First-principles data

[B2GP-PLYP-D3(BJ)//ωB97X-D3(BJ)] the gas-phase dissociation SiF4(py) → SiF4 + pyridine, py: pyridine (remark: not checked against measurements): bond cleavage energy at 0 K = 0.36 eV